- SiC2N4 in No. 224, +3% biaxial strain parallel to (001), zero out-of-plane strain: DFT-PBEsol average electron effective mass 1.16 m_e
- H5NCl2 in No. 44, under +5.4% shear between [010] and [001]: HLE17 average electron effective mass 0.55 m_e
- platinum sulfide (PtS) in No. 84, under +0.75% shear between [100] and [001]: DFT (r2SCAN) average electron effective mass 0.71 m_e
- Ge2H12B2N2 in P21/c: r²SCAN+rVV10 average electron effective mass 0.74 m_e
- Zn3Se2Te in No. 119, uniaxially strained by +1% along [100]: DFT-PBEsol average electron effective mass 0.08 m_e
- C16H11ClO in No. 1, biaxially strained by -0.5% in the (001) plane: r²SCAN+D3(BJ) (remark: doubtful) average electron effective mass 5.82 m_e
- H6SeSBr2 in No. 160: r²SCAN+D3(BJ) (remark: doubtful: it relaxed to a cell whose proportions differ from the given one's by over 8%) average electron effective mass 0.54 m_e
- C6H6N4O2 in P-1, -1.5% biaxial strain in the (001) plane: HISS (remark: doubtful) average electron effective mass 2.42 m_e